DFT results

O vacancy with Mg in place of Hf beside it near the interface of monoclinic HfO2(001) on amorphous SiO2, d = 0.2 Å from interface 1 into m-HfO2 by TASK (remark: one site in one model; shallow levels aren't counted; the defect moves or rebonds away from this site; a nearby site is lower; a lower state of another sort isn't counted) -> most stable charge state for EF at the valence band maximum of monoclinic HfO2 2 e, defect charge state favoured when the Fermi level sits at the conduction-band minimum of m-HfO2 -2 e